Computed values

1. Ca₂ScPd₄Ge₃ (space group P4̄m2), Sb dopant on a Ge site (Sb_Ge) (8-fold site), x_Sb = 6.67%: HSE near-Fermi-level density of states (DOS, window half-width ≈ 0.4 eV) 0.402 states/eV per atom
2. IrPt₂, (101̄0) thin film, thickness ≈ 12 Å, indexed as {211} in the underlying cubic cell, Ni substituted for the outermost Pt: DFT-LDA magnetic moment 0.15 μB per atom